Computed values

* Os_W in free-standing monolayer 2H-WS2: r2SCAN+rVV10 with spin–orbit coupling (remark: such values missed their lab check) (0/1-) defect level above the top of the valence band 1.82 eV, (0/1-) defect level below the bottom of the conduction band -0.11 eV, absolute (0/-1) transition level (vacuum level = 0) -3.90 eV
* isolated titanium adatom on an unsupported 2H-MoSe2 monolayer: dielectric-dependent range-separated hybrid r2SCAN (remark: such values missed their lab check) (2+/1+) defect level above the top of the valence band 0.44 eV, (2+/1+) defect level below the bottom of the conduction band 1.99 eV, absolute (+2/+1) transition level (vacuum level = 0) -5.54 eV, (1+/0) defect level above the top of the valence band 0.55 eV, (1+/0) defect level below the bottom of the conduction band 1.89 eV, absolute (+1/0) transition level (vacuum level = 0) -5.44 eV
* isolated tin adatom on an unsupported 2H-MoS2 monolayer: r2SCAN+rVV10 (remark: such values missed their lab check) (2+/1+) defect level above the top of the valence band -0.06 eV, (2+/1+) defect level below the bottom of the conduction band 1.83 eV, absolute (+2/+1) transition level (vacuum level = 0) -6.22 eV, (1+/0) defect level above the top of the valence band 1.00 eV, (1+/0) defect level below the bottom of the conduction band 0.76 eV, absolute (+1/0) transition level (vacuum level = 0) -5.16 eV
* monoclinic HfO2 (space group P21/c), Fe on Hf's site, net spin 5 μB at charge -1 and 4 μB at charge -2: DFT-HSE06 (1-/2-) defect level above the top of the valence band 3.56 eV, (1-/2-) defect level below the bottom of the conduction band 2.16 eV
* monoclinic ZrO2 (space group P21/c), interstitial Co: r2SCAN with HSE06 band edges (remark: a lower state may be missing; less sure for a partly filled d or f shell; the host's gap may be too narrow) (3+/2+) defect level above the top of the valence band 1.36 eV, (3+/2+) defect level below the bottom of the conduction band 3.84 eV, (2+/1+) defect level above the top of the valence band 3.06 eV, (2+/1+) defect level below the bottom of the conduction band 2.14 eV, (1+/0) defect level above the top of the valence band 4.00 eV, (1+/0) defect level below the bottom of the conduction band 1.21 eV
* amorphous In2O3 with one O atom replaced by N, at an O site originally bonded to In at 2.17 Å, In at 2.18 Å, In at 2.29 Å, In at 2.37 Å: DFT-r2SCAN (remark: a learned potential made the glass; not checked against measurements, and a related check on crystals missed; one site in one model; in a larger cell the conduction band may take its electrons) (1+/1-) defect level above the top of the valence band 1.39 eV
* c-BAs, W_i defect: DFT-HSE06 (remark: a lower state may be missing; spin-orbit coupling matters here, and is left out; less sure for a partly filled d or f shell; a charge may not be stable; this method missed its lab check) (2+/1+) defect level above the top of the valence band 0.10 eV, (2+/1+) defect level below the bottom of the conduction band 1.72 eV
* cubic Y2O3 (space group Ia-3, no. 206), Au_i defect: G₀W₀@r2SCAN + r2SCAN relaxation energies (remark: a lower state may be missing; spin-orbit coupling matters here, and is left out; less sure for a partly filled d or f shell; the carriers may be the host's own; the host's gap may be too narrow; the guest may have taken a host atom's site; not converged with the cell's size; not checked against measurements) (1+/1-) defect level above the top of the valence band 3.74 eV
* monoclinic As2Se3 (space group P21/c, no. 14), In_As defect, on the 4e site with 3 Se neighbours at a mean 2.42 Å: r2SCAN+rVV10 with HSE06 band edges (remark: a charge may not be stable; a lower state may be missing) (1-/2-) defect level above the top of the valence band 1.80 eV, (1-/2-) defect level below the bottom of the conduction band 0.20 eV
* rutile SnO2 (space group P42/mnm), Ba on Sn's site: DFT-HSE06 (remark: the host's gap may be too narrow) (2+/0) defect level above the top of the valence band 0.68 eV, (2+/0) defect level below the bottom of the conduction band 2.18 eV, (0/1-) defect level above the top of the valence band 1.00 eV, (0/1-) defect level below the bottom of the conduction band 1.86 eV, (1-/2-) defect level above the top of the valence band 1.54 eV, (1-/2-) defect level below the bottom of the conduction band 1.33 eV
* interstitial N inside the layer in free-standing monolayer 1T-SnSe2: DFT-HSE06 (remark: the same atoms are lower as another defect; such values missed their lab check) (1+/0) defect level above the top of the valence band 0.51 eV, (1+/0) defect level below the bottom of the conduction band 1.01 eV, absolute (+1/0) transition level (vacuum level = 0) -6.06 eV, (0/1-) defect level above the top of the valence band 1.04 eV, (0/1-) defect level below the bottom of the conduction band 0.48 eV, absolute (0/-1) transition level (vacuum level = 0) -5.54 eV
* zinc-blende GeSi (space group F-43m, no. 216), Au_Ge defect: G₀W₀@r2SCAN + r2SCAN relaxation energies (remark: spin-orbit coupling matters here, and is left out; less sure for a partly filled d or f shell; not converged with the cell's size; not checked against measurements) (0/1-) defect level above the top of the valence band 0.60 eV
* cubic diamond (C), O_C–O_C, in its lowest form at each charge: DFT-r2SCAN (2+/1+) defect level above the top of the valence band 0.96 eV, pressure coefficient of the (+2/+1) charge transition level with respect to the valence band edge 9 meV/GPa, d(EC − ET)/dp, +2/+1 level -4 meV/GPa
* 2H-WSe2, Na_i defect: DD-RSH-CAM + a hydrogenic model with r2SCAN's band mass (remark: a lower state may be missing; this method missed its lab check) (1+/0) defect level above the top of the valence band 1.45 eV, (1+/0) defect level below the bottom of the conduction band 0.06 eV
* wurtzite BeO, Ru_i defect: DD-RSH-CAM (remark: a lower state may be missing; less sure for a partly filled d or f shell; an unsure finite-size correction; the carriers may be the host's own; a charge may not be stable; the host's gap may be too wide; this method missed its lab check) (5+/4+) defect level above the top of the valence band 0.79 eV, (5+/4+) defect level below the bottom of the conduction band 10.88 eV
* B1 MgO, O_i defect, in its lowest form at each charge: DFT-r2SCAN (remark: not checked against measurements) (0/2-) defect level above the top of the valence band 4.14 eV, pressure coefficient of the (0/-2) charge transition level with respect to the valence band edge 46 meV/GPa, d(EC − ET)/dp, 0/-2 level 15 meV/GPa
* free-standing 1T-ZrSe2 monolayer with Cl at the Se site: r2SCAN+rVV10 with spin–orbit coupling (remark: a shallow level, mostly set by the cell's size; depends on the cell's size; such values missed their lab check) (1+/0) defect level above the top of the valence band 0.53 eV, (1+/0) defect level below the bottom of the conduction band 0.16 eV, absolute (+1/0) transition level (vacuum level = 0) -5.31 eV
* w-AlN, S_N defect: DD-RSH-CAM (remark: a less sure level; may be too shallow; this method missed its lab check) (1+/0) defect level above the top of the valence band 5.95 eV, (1+/0) defect level below the bottom of the conduction band 0.45 eV
* nitrogen incorporated in place of oxygen in an amorphous In-Ga-O network (In-to-Ga ratio of 1 to 5), at an O site originally bonded to Ga at 1.83 Å, Ga at 1.85 Å, In at 2.13 Å: DFT-HSE06 (remark: a learned potential made the glass; not checked against measurements, and a related check on crystals missed; one site in one model) (1+/1-) defect level above the top of the valence band 1.87 eV
* cristobalite-like GeSe2 (space group I-42d), N on Se's site: r2SCAN+rVV10 with HSE06 band edges + a polaron self-interaction correction (remark: this method missed its lab check) (0/1-) defect level above the top of the valence band 0.55 eV, (0/1-) defect level below the bottom of the conduction band 1.82 eV
* Si-I, Rh_Si defect, net spin 0 μB at charge +1 and 1 μB at charge 0: DFT-r2SCAN (remark: this method missed its lab check) (1+/0) defect level above the top of the valence band 0.42 eV, (1+/0) defect level below the bottom of the conduction band 0.35 eV [experiment: Si (Fd-3m): defect level below the conduction band = 0.52 eV (for Rh, donor, substitutional), defect level below the conduction band = 0.52 eV (single crystal, for Rh, donor, substitutional, quenched sample)]
* HfZrO4 (space group P-1, no. 2), Mg_Hf defect, an ordered alloy: DD-RSH-CAM (0/2-) defect level above the top of the valence band 2.04 eV, (0/2-) defect level below the bottom of the conduction band 4.47 eV
* excess Ru atom in non-crystalline Ga2O3, mean over cells' lowest sites: DFT-r2SCAN (remark: not checked against measurements; a learned potential made the glass) (4+/3+) defect level above the top of the valence band 0.60 eV
* diamond-cubic Ge (space group Fd-3m), vacancy of Ge, net spin 1 μB at charge -1 and 2 μB at charge -2, in a metastable form at charge -1: DD-r2SCAN (remark: the spin is unsure; depends on the cell's size) (1-/2-) defect level above the top of the valence band 0.34 eV, (1-/2-) defect level below the bottom of the conduction band 0.36 eV
* Br on S's site in free-standing monolayer GaS: r2SCAN+rVV10 with spin–orbit coupling (remark: such values missed their lab check) (1+/0) defect level above the top of the valence band 1.87 eV, (1+/0) defect level below the bottom of the conduction band 0.93 eV, absolute (+1/0) transition level (vacuum level = 0) -4.62 eV, (0/1-) defect level above the top of the valence band 2.09 eV, (0/1-) defect level below the bottom of the conduction band 0.71 eV, absolute (0/-1) transition level (vacuum level = 0) -4.40 eV
* low quartz (SiO2), Pt_i defect, net spin 1 μB at charge +1 and 0 μB at charge 0: DFT-r2SCAN (remark: this method missed its lab check) (1+/0) defect level above the top of the valence band 2.61 eV, (1+/0) defect level below the bottom of the conduction band 4.00 eV
* WO3 (space group P21/c, no. 14), B_W defect: r2SCAN with HSE06 band edges (remark: the host's gap is unsure; the carriers probably lie mostly on the host's atoms) (3+/2+) defect level above the top of the valence band 0.67 eV, (3+/2+) defect level below the bottom of the conduction band 2.44 eV
* HfSiO4 (space group I41/amd, no. 141), Mo_Hf defect: G₀W₀@r2SCAN + r2SCAN relaxation energies (remark: less sure for a partly filled d or f shell; the host's gap may be too narrow; not converged with the cell's size; not checked against measurements) (2+/1+) defect level above the top of the valence band 2.08 eV
* corundum (Al2O3), Sb_Al defect, in its lowest form at each charge: DFT-r2SCAN (remark: not checked against measurements) (0/1-) defect level above the top of the valence band 6.02 eV, pressure coefficient of the (0/-1) charge transition level with respect to the valence band edge 25 meV/GPa, d(EC − ET)/dp, 0/-1 level 25 meV/GPa
* β-Si3N4 (space group P63/m, no. 176), C_i defect, net spin 2 μB at charge 0 and 1 μB at charge -1: DFT-HSE06 (0/1-) defect level above the top of the valence band 2.42 eV, (0/1-) defect level below the bottom of the conduction band 3.35 eV
* cubic Sc2O3 (space group Ia-3), Mo on Sc's site, on the 8a site with 6 O neighbours at a mean 2.12 Å: DD-RSH-CAM (remark: less sure for a partly filled d or f shell; the host's gap may be too wide) (0/1-) defect level above the top of the valence band 6.54 eV, (0/1-) defect level below the bottom of the conduction band 0.74 eV
* isolated Ag adatom on an unsupported hBN monolayer: DFT-HSE06 (remark: the electrons may not be bound; such values missed their lab check) (0/1-) defect level above the top of the valence band 4.88 eV, absolute (0/-1) transition level (vacuum level = 0) -1.69 eV